Computed values

We ran DFT-r2SCAN on a neutral H interstitial in Y2Pt5Cu5 in Pmmm (24-atom cell, from the pure elements) and found that its defect formation enthalpy ΔHf is 0.3 eV.
We ran vdW-DF3-opt1 on substitutional molybdenum on the hafnium site in Al2Cu4HfCa in P-6m2 (1 in 4) and found that its electronic DOS in a window of about ±0.4 eV centered on the Fermi energy is 0.429 states/eV per atom.